First-principles data

r²SCAN+rVV10 run on Ca4Se3 (#166) finished: exfoliation energy = 94.4 meV/Å^2, layer exfoliation energy (ΔE_exf) = 200 meV atom⁻¹, single-layer electronic density of states at the Fermi energy = 0.50 per eV per atom, work function of the layer = 3.83 eV, layer thickness z_max − z_min from atomic coordinates = 10.42 Å
r²SCAN+rVV10 run on SnP2O6 (#14), (110) surface plane, outermost layer O, subsurface O, P, 3 O, PO, SnO, PO and P finished: calculated surface gap = 4.13 eV
r²SCAN with HSE06 band edges run on Cs2PtC2 (#164), P_C center finished: (+/0) level relative to the valence band maximum = 1.09 eV, (+/0) level's depth below the conduction band minimum = 0.84 eV, (0/−) level relative to the valence band maximum = 1.75 eV, (0/−) level's depth below the conduction band minimum = 0.18 eV
r²SCAN+rVV10 run on Ba3Al2P4 (#62), (001) surface plane, outermost layer P, subsurface 2 Al finished: outward displacement of the outermost P atoms relative to the slab centre = -0.09 Å
r²SCAN run on Ca2Pd5Cu2In (#127), dilute Zn impurity (remark: it replaces Cu; with a chemical potential of -0.03 eV for the replaced atom) finished: E_sol relative to the pure solute element = -0.65 eV
r²SCAN with HSE06 band edges run on Sr2(CN2)Cl2 (C2/m), Sr vacancy finished: number of unpaired electrons in the +2 charge state = 0.00, number of unpaired electrons in the 0 charge state = 0.00, number of unpaired electrons in the -1 charge state = 1, number of unpaired electrons in the -2 charge state = 0.00
r²SCAN+U run on Fe2O2(TeO3) (#14), (100) surface plane, outermost layer O, subsurface Te finished: site-projected magnetic moment of the outermost Fe atoms = 3.81 Bohr magnetons
r²SCAN run on Cu3Si (Pm-3m), neutral Cu vacancy, Cu-rich finished: defect formation energy (no ionic relaxation) = 0.84 eV, net magnetic moment change Δμ = 0.0 Bohr magnetons
r²SCAN run on Co2Ge (Pnma), (001) surface, ending in Co over Ge finished: specific surface energy = 1.52 J/m²
HSE run on Ag3Sn2Ge3P6 (#217), (211) surface plane, outermost layer Ge2P2, subsurface 2 Ag, from the bulk band edges finished: electron affinity = 4.40 eV
r²SCAN run on Na2PtC2 (#164), (10-10) surface plane, outermost layer Na, subsurface PtC2, from the bulk band edges finished: valence band maximum below the vacuum level = 2.99 eV
r²SCAN run on Ba3Al4O9 (#2), (001) surface plane, outermost layer AlO, subsurface 2 O, from the bulk band edges finished: valence band maximum below the vacuum level = 5.54 eV
r²SCAN run on AlB2-type TaB2 (P6/mmm), dilute Pd solute (remark: it replaces Ta; with a chemical potential of -1.32 eV for the replaced atom) finished: E_sol relative to the pure solute element = 1.28 eV
r²SCAN run on Na3BeAlSi2O8 (#18), (001) surface plane, outermost layer BeO2, subsurface 2 Na finished: specific surface energy = 1.55 J/m²
HSE run on Sr2CdAs2 (#36), (010) surface plane, outermost layer Sr, subsurface As and Cd, from the bulk band edges finished: electron affinity = 2.13 eV
r²SCAN+rVV10 run on GeAsP (#5) finished: nearest-neighbour Ge–P distance = 2.33 Å, nearest-neighbour As–P distance = 2.34 Å
r²SCAN run on β-Ga2O3, interstitial nitrogen (N_i) diffusion, 1+ charge state, unpaired electrons: 2 (remark: If the spin changes on the way, to 0 unpaired electrons, the barrier in r2SCAN could be as low as 1.16 eV, or lower if opposite spins part; If the spin changes on the way, to 0 unpaired electrons, the barrier in HSE06 could be as low as 1.17 eV, or lower if opposite spins part; In r2SCAN, in the smaller cell, this record's own spin lies at only 1.11 eV at the highest saddle of the path with 0 unpaired electrons; this method missed its lab check) finished: Em along [0 1 0] = 1.80 eV
DD-RSH-CAM run on Ag2CdSnSe2S2 (#42), V_Cd center (remark: further charges may be stable) finished: (0/2−) level relative to the valence band maximum = 0.58 eV, (0/2−) level's depth below the conduction band minimum = 0.63 eV
r²SCAN+rVV10 run on FeVSe4 (#8) finished: exfoliation energy = 21.9 meV/Å^2, layer exfoliation energy (ΔE_exf) = 71 meV atom⁻¹, single-layer electronic density of states at the Fermi energy = 0.18 per eV per atom, monolayer band overlap = 0.56 eV, work function difference ΔΦ between the two faces of the monolayer = 0.02 eV
DD-RSH-CAM run on GaAs, Bi_Ga center (remark: further charges may be stable) finished: (2+/+) level relative to the valence band maximum = 0.45 eV, (2+/+) level's depth below the conduction band minimum = 1.07 eV, (+/0) level relative to the valence band maximum = 0.91 eV, (+/0) level's depth below the conduction band minimum = 0.61 eV
HSE run on HfO2 (Pca21), Sr on Hf's site next to Zr on Hf's site (remark: the host may rearrange around Sr_Hf–Zr_Hf(+2); shallow levels aren't counted) finished: highest stable q = 2 e
r²SCAN+rVV10 with HSE06 band edges run on h-BN (#194), N_i center, in the growth regime where the defect forms most readily finished: defect formation energy at the valence band maximum (q = +1) = 5.54 eV, defect formation energy at the valence band maximum (q = 0) = 6.12 eV, defect formation energy at the valence band maximum (q = -1) = 8.23 eV, defect formation energy at the valence band maximum (q = -3) = 15.38 eV
r²SCAN with HSE06 band edges run on AgBiS2 (#166), Bi_Ag center, in the growth regime where the defect forms most readily (remark: further charges may be stable) finished: defect formation energy at mid-gap = 0.37 eV
RPA+ on HSE06's orbitals run on AlAs, interstitial silicon (Si_i) diffusion, neutral charge state (remark: At the highest saddle the closed shell isn't the lowest electronic state; If the spin changes on the way, to 2 unpaired electrons, the barrier in r2SCAN could be as low as 0.52 eV) finished: migration energy Em for 3D transport = 0.64 eV
HSE run on Pr4Ga2O9 (P21/c), interstitial H (remark: 4f levels left out) finished: (+/−) level relative to the valence band maximum = 3.82 eV, (+/−) level's depth below the conduction band minimum = 1.33 eV
r²SCAN with HSE06 band edges run on Ca2Al2Sn2O9 (#60), Li_Ca center (remark: further charges may be stable) finished: number of unpaired electrons in the 0 charge state = 1, number of unpaired electrons in the -1 charge state = 0.00
r²SCAN run on BaGa4O7 (#176), (10-10) surface plane, outermost layer BaGa2O4, subsurface Ga4O6, from the bulk band edges finished: electron affinity = 2.79 eV
r²SCAN+rVV10 run on Ag2SnTeS2 (#44), V_Te^{0} center, Te-rich finished: defect formation energy (no ionic relaxation) = 2.50 eV, net magnetic moment change Δμ = 0.0 Bohr magnetons
r²SCAN run on ZrMnRh2 (P4/mmm), (111) surface, ending in ZrMnRh2 over ZrMnRh2 finished: work function = 4.46 eV
r²SCAN+rVV10 run on ZnMnIn4S8 (#8) finished: calculated single-layer band gap = 0.80 eV, calculated lowest single-layer direct bandgap = 0.85 eV
HSE run on Ba3(VO)2(PO4)4 (#2), Mn_V center (remark: further charges may be stable) finished: (0/−) level relative to the valence band maximum = 1.85 eV, (0/−) level's depth below the conduction band minimum = 1.37 eV, (−/2−) level relative to the valence band maximum = 2.80 eV, (−/2−) level's depth below the conduction band minimum = 0.41 eV
r²SCAN run on LaYNi2P2 (#164), (0001) surface plane, outermost layer a half-occupied layer of La, subsurface NiP finished: work function = 2.26 eV